compound	symmetry	method	remark	mean electronic relative permittivity	long-wavelength refractive index (mean over directions)
TlK2AsI6	R3	DFT (PBEsol)	doubtful	6.583	2.566